{"compound": "trigonal FrKNaSb", "space_group": "P-3m1", "method": "PBEsol", "volume [Å³/atom]": 42}
{"compound": "Cu6Sn", "space_group": "R-3m", "method": "r2SCAN", "density of states within about 0.2 eV of the Fermi level [states/eV per atom]": 0.283}